Simulation summary

- β-Si3N4 (P63/m), As on Si's site, charge -3, As relaxed off the site, like an interstitial beside a vacancy: DFT (r2SCAN) distance from As to N (the nearest N among the neighbors of As and of its starting site) 1.94 Å, stretching force constant between As and N (the nearest N among the neighbors of As and of its starting site) 12.4 eV/Å², distance from As to N (the 2nd nearest N among the neighbors of As and of its starting site) 1.96 Å, stretching force constant between As and N (the 2nd nearest N among the neighbors of As and of its starting site) 8.2 eV/Å², distance from As to Si (the nearest Si among the neighbors of As and of its starting site) 2.39 Å, stretching force constant between As and Si (the nearest Si among the neighbors of As and of its starting site) 4.9 eV/Å²